HgPb₃Se₂Te₂ [P3m1]
functional: rev-vdW-DF2
remark: doubtful
hole mass (harmonic mean over directions): 0.208 m_e

Cd₂InN₄P [Pmn2₁]
functional: r2SCAN
hole mass (harmonic mean over directions): 1.089 m_e
highest zone-centre vibration of the computed cell: 903.1 cm⁻¹

Au₂CuFrTe₂ [C2/m]
functional: PBEsol
remark: doubtful
hole mass (harmonic mean over directions): 0.454 m_e

MgMoO4 [I41/amd]
functional: r²SCAN+rVV10
remark: doubtful
hole mass (harmonic mean over directions): 4.237 m_e

CaGe₂MgP₄ [I-4]
functional: optPBE-vdW
hole mass (harmonic mean over directions): 0.342 m_e

Pb₄S₃Se₂Zn [I4mm]
functional: PBEsol
remark: doubtful: the gap is so narrow that the bands may be inverted
hole mass (harmonic mean over directions): 0.735 m_e

AgBrCl₃Na₃ [Pm-3m]
functional: PBEsol
remark: doubtful
hole mass (harmonic mean over directions): 0.764 m_e

BaO₃Sr₂ [P-3m1]
functional: r²SCAN-L
remark: doubtful
hole mass (harmonic mean over directions): 0.959 m_e

AsCaK [P4/nmm]
functional: mBEEF
remark: doubtful
hole mass (harmonic mean over directions): 3.018 m_e

Sc4FeRu3In4 [Imm2]
functional: r2SCAN
remark: doubtful: the gap is so narrow that the bands may be inverted
hole mass (harmonic mean over directions): 0.355 m_e

Ca₂GaO₆Sb [I4/m]
functional: r²SCAN+D3(BJ)
remark: doubtful
hole mass (harmonic mean over directions): 1.705 m_e

SSeTe₂Zn₄ [R3m]
functional: LDA
hole mass (harmonic mean over directions): 0.206 m_e

Ba2CaSnS4 [P2/m]
functional: PBEsol
remark: doubtful
hole mass (harmonic mean over directions): 0.534 m_e

SSe₂Sn₂Te [Cm]
functional: LDA
remark: doubtful
hole mass (harmonic mean over directions): 0.519 m_e

AgAlCCl₄O [P-1]
functional: rVV10
remark: doubtful
hole mass (harmonic mean over directions): 3.867 m_e

BiCa₂IO₆ [R3]
functional: r2SCAN
hole mass (harmonic mean over directions): 0.395 m_e